{"formula": "Zr2NbCN2", "sg": "#139", "case": "neutral N on the C site, relative to the pure elements, supercell of 30 atoms", "xc": "MACE-MPA-0 (machine-learned potential)", "defect formation energy [eV]": -0.82}
{"formula": "IrAu2Zn5", "sg": "#12", "case": "neutral vacancy on the Au sublattice, relative to the pure elements, supercell of 32 atoms", "xc": "HSE", "remark": "doubtful: it includes the strain energy of another functional's geometry", "defect formation energy [eV]": 0.44}
{"formula": "In7AlP7As", "sg": "Pm", "case": "neutral As-on-P antisite (site 2 of 7), 32-atom cell, from the pure elements", "xc": "MACE-MPA-0 (machine-learned potential)", "defect formation energy [eV]": 0.04}
{"formula": "Ca2MnBr6", "case": "neutral vacancy on the Br sublattice (next to 3 Ca) in a sheet, relative to the pure elements, supercell of 27 atoms", "xc": "GGA-PBEsol", "defect formation energy [eV]": 3.98}
{"formula": "Hf3ZrS5Te3", "sg": "Pm", "case": "neutral S vacancy (site 3 of 5), 24-atom cell, from the pure elements", "xc": "rVV10", "defect formation energy [eV]": 4.34}
{"formula": "Y2FeIrGa4", "sg": "#38", "case": "neutral Fe on the Ga site (next to 1 Fe, 1 Ga and 2 Ir), relative to the pure elements, supercell of 32 atoms", "xc": "r²SCAN+rVV10", "remark": "not the ground state; doubtful: it includes the strain energy of another functional's geometry", "defect formation energy [eV]": 1.29}
{"formula": "TiMoCN", "sg": "#164", "case": "neutral vacancy on the Ti sublattice (next to 6 C), relative to the pure elements, supercell of 32 atoms", "xc": "DFT-LDA", "remark": "doubtful: it includes the strain energy of another functional's geometry", "defect formation energy [eV]": 5.53}
{"formula": "SrGa2Al6", "sg": "#123", "case": "neutral vacancy on the Ga sublattice, relative to the pure elements, supercell of 36 atoms", "xc": "rMS-RPBEl", "remark": "doubtful: it includes the strain energy of another functional's geometry", "defect formation energy [eV]": 0.72}
{"formula": "In2AlAsSb2", "sg": "#6", "case": "neutral vacancy on the In sublattice (site 2 of 4), relative to the pure elements, supercell of 24 atoms", "xc": "r²SCAN", "remark": "doubtful", "defect formation energy [eV]": 2.66}
{"formula": "La2Ni2AsP", "sg": "P-6m2", "case": "neutral Ni vacancy (next to 3 P), 24-atom cell, from the pure elements", "xc": "r²SCAN", "defect formation energy [eV]": 0.70}
{"formula": "MgZn5SeTe5", "sg": "P3m1", "case": "neutral Te vacancy (site 5 of 5), 36-atom cell, from the pure elements", "xc": "GGA-PBEsol", "defect formation energy [eV]": 3.21}
{"formula": "ordered PtS1.5Se0.5", "case": "neutral vacancy on the S sublattice (site 1 of 3) in a sheet, relative to the pure elements, supercell of 36 atoms", "xc": "HSE", "defect formation energy [eV]": 2.09}
{"formula": "TaRh2", "sg": "P63/mmc", "case": "neutral Rh vacancy (14-fold site), 36-atom cell, Rh-rich", "xc": "optPBE-vdW", "remark": "doubtful: it includes the strain energy of another functional's geometry", "defect formation energy [eV]": 1.85}
{"formula": "Mg3Gd", "sg": "#225", "case": "neutral vacancy on the Gd sublattice, Mg-rich limit, 32-atom supercell", "xc": "MACE-MPA-0 (machine-learned potential)", "remark": "not the ground state", "defect formation energy [eV]": 0.25}
{"formula": "Sc4Al3N7", "sg": "#12", "case": "neutral vacancy on the Al sublattice (site 2 of 2), relative to the pure elements, supercell of 42 atoms", "xc": "DFT-LDA", "remark": "doubtful: it includes the strain energy of another functional's geometry", "defect formation energy [eV]": 8.24}
{"formula": "Cs2SeCl6", "sg": "Fm-3m", "case": "neutral Cs interstitial, 36-atom cell, from the pure elements", "xc": "GGA-PBEsol", "defect formation energy [eV]": -0.52}
{"formula": "La2Ru2GeSi", "sg": "P4mm", "case": "neutral Ru interstitial, 24-atom cell, from the pure elements", "xc": "HSE", "remark": "doubtful: it includes the strain energy of another functional's geometry", "defect formation energy [eV]": 1.05}
{"formula": "MgAgF4", "sg": "#14", "case": "neutral vacancy on the Ag sublattice, relative to the pure elements, supercell of 24 atoms", "xc": "r²SCAN", "defect formation energy [eV]": 3.16}
{"formula": "SrAcFeO4", "sg": "#107", "case": "neutral H interstitial, relative to the pure elements, supercell of 35 atoms", "xc": "r²SCAN", "defect formation energy [eV]": 0.60}
{"formula": "Cs4CaF5", "sg": "#87", "case": "neutral vacancy on the F sublattice (next to 2 Ca), relative to the pure elements, supercell of 30 atoms", "xc": "HSE", "remark": "doubtful: it includes the strain energy of another functional's geometry", "defect formation energy [eV]": 6.94}
{"formula": "ZrSn3S7Te", "sg": "#156", "case": "neutral vacancy on the S sublattice (site 3 of 7), relative to the pure elements, supercell of 36 atoms", "xc": "r²SCAN+D3(BJ)", "defect formation energy [eV]": 1.86}
{"formula": "ordered ScHf0.5Zr2Ti0.5", "sg": "#123", "case": "neutral He interstitial, relative to the pure elements, supercell of 32 atoms", "xc": "BEEF-vdW", "remark": "doubtful: it includes the strain energy of another functional's geometry", "defect formation energy [eV]": 2.23}
{"formula": "Ca4Ag3Ge", "sg": "#166", "case": "neutral vacancy on the Ca sublattice (8-fold site), relative to the pure elements, supercell of 32 atoms", "xc": "r²SCAN", "defect formation energy [eV]": 1.52}
{"formula": "Sc3Si5", "sg": "#157", "case": "neutral Si on the Sc site, Sc-rich limit, 24-atom supercell", "xc": "MACE-MPA-0 (machine-learned potential)", "defect formation energy [eV]": 4.22}
{"formula": "In8As7Sb", "sg": "P-4m2", "case": "neutral As-on-In antisite (next to 3 As and 1 Sb), 32-atom cell, from the pure elements", "xc": "HSE", "remark": "doubtful: it includes the strain energy of another functional's geometry", "defect formation energy [eV]": 1.93}
{"formula": "YNiP", "sg": "P63/mmc", "case": "neutral P vacancy, 36-atom cell, from the pure elements", "xc": "MACE-MPA-0 (machine-learned potential)", "defect formation energy [eV]": 4.21}
{"formula": "RbVN2", "sg": "#227", "case": "neutral vacancy on the vanadium sublattice, relative to the pure elements, supercell of 32 atoms", "xc": "HSE", "remark": "doubtful: it includes the strain energy of another functional's geometry", "defect formation energy [eV]": 12.54}
{"formula": "Hf3BSe3", "sg": "P21/m", "case": "neutral Se vacancy (5-fold site), 28-atom cell, from the pure elements", "xc": "MACE-MPA-0 (machine-learned potential)", "defect formation energy [eV]": 3.31}
{"formula": "Ti8Ta2C5", "sg": "#2", "case": "neutral vacancy on the Ti sublattice (site 2 of 4), relative to the pure elements, supercell of 30 atoms", "xc": "PET-MAD-S 1.6 (machine-learned potential)", "remark": "doubtful", "defect formation energy [eV]": 4.90}
{"formula": "Sc2CoGa", "sg": "#123", "case": "neutral Sc on the Co site, relative to the pure elements, supercell of 32 atoms", "xc": "r²SCAN", "defect formation energy [eV]": 2.03}
{"formula": "Pd7AgSe2", "sg": "I4/mmm", "case": "neutral Pd vacancy (12-fold site), 30-atom cell, from the pure elements", "xc": "GGA-PBEsol", "defect formation energy [eV]": 1.43}
{"formula": "HfPt2S3Se3", "sg": "#156", "case": "neutral vacancy on the S sublattice (site 1 of 3), relative to the pure elements, supercell of 36 atoms", "xc": "r²SCAN+D3(BJ)", "defect formation energy [eV]": 2.45}